First-principles data

formula  space group  system  method  remark  result
monoclinic hafnium oxide  -  Nb–N defect pair (Nb$_{\mathrm{Hf}}$–N$_{\mathrm{O}}$)  HSE06  -  metastable transition level above valence band (+3/+2) 1.48 eV; metastable transition level below conduction band (+3/+2) 4.21 eV; metastable transition level above valence band (+2/+1) 1.38 eV; metastable transition level below conduction band (+2/+1) 4.30 eV; metastable transition level above valence band (+1/0) 1.17 eV; metastable transition level below conduction band (+1/0) 4.52 eV
MgSO4  Cmcm  Al on Mg's site  r²SCAN with HSE06 band edges  further charges may be stable  emission width at 300 K (hole capture at charge 0) 1.18 eV
monoclinic CdAg$_2$GeTeSe$_3$  Cm  Al at the Ge position (Al$_{\mathrm{Ge}}$), in the growth that favours it most  r²SCAN+rVV10 with HSE06 band edges  -  formation energy with Fermi level at valence band top (charge 0) 0.83 eV; formation energy with Fermi level at valence band top (charge -1) 0.84 eV
(001)-oriented tetragonal Ti$_3$P surface  P4$_2$/n  top layer Ti (out of TiP), then P (out of TiP) and Ti  r²SCAN  -  moment within spheres of topmost atoms (Ti) 0.50 μB
(20$\bar{1}$)-oriented monoclinic Al$_3$CuY$_3$ surface  C2/m  top layer Y, then Y and Y  r²SCAN  -  outer atoms move out from slab middle (Y) -0.27 Å
zircon-type scandium vanadate  -  F at the O position (F$_{\mathrm{O}}$)  HSE06  further charges may be stable  zero phonon line (hole capture at charge 0) 3.02 eV; relaxation energy (hole capture at charge 0) 1.37 eV; mean phonon energy (hole capture at charge 0) 82 meV; lower bound on the Huang Rhys factor (hole capture at charge 0) 16.8; classical barrier to nonradiative capture (hole capture at charge 0) 0.49 eV; emission peak if radiative (hole capture at charge 0) 1.65 eV
orthorhombic BeZn$_2$O$_3$  Imm2  Al at the Zn position (Al$_{\mathrm{Zn}}$)  HSE06  -  transition level above valence band (+1/0) 3.52 eV; transition level below conduction band (+1/0) 0.06 eV
double perovskite MoZnBa$_2$O$_6$  -  Eu at the Ba position (Eu$_{\mathrm{Ba}}$)  r²SCAN with HSE06 band edges  further charges may be stable  transition level above valence band (+1/0) 2.13 eV; transition level below conduction band (+1/0) 1.50 eV
MoSe0.733Te1.267  P63/mmc  random alloy  r²SCAN+rVV10  -  mixing energy 14.1 meV/atom; interaction parameter 0.091 eV per shared site; density 7.26 g/cm³; volume above Vegard's law 1.2 %
Ga2Si2O7  P21/c  Ga on Si's site  r²SCAN with HSE06 band edges  further charges may be stable  zero phonon line (electron capture at charge 0) 4.22 eV; relaxation energy (electron capture at charge 0) 1.40 eV; mean phonon energy (electron capture at charge 0) 62 meV; lower bound on the Huang Rhys factor (electron capture at charge 0) 22.7; classical barrier to nonradiative capture (electron capture at charge 0) 1.41 eV; emission peak if radiative (electron capture at charge 0) 2.81 eV
(101)-oriented tetragonal Mn$_2$CrGeC surface  I4/mcm  top layer Mn, then CrGe, Mn and C  r²SCAN  -  work function 4.36 eV
orthorhombic AuKSe  Cmcm  Au on the K site (Au$_{\mathrm{K}}$), in the growth that favours it most  r²SCAN+rVV10 with HSE06 band edges  -  formation energy with Fermi level in mid gap 0.42 eV